HSE06 gives CoPtAg2Al4 in No. 99 a magnetization M of 0.13 Bohr magnetons per atom.